Simulation summary

According to r²SCAN+rVV10, H1 S2 V1 [#11] has an E_above_hull of 19 meV atom⁻¹, a cohesive energy of 4.19 eV atom⁻¹ and a crystal density of 2.88 g/cc.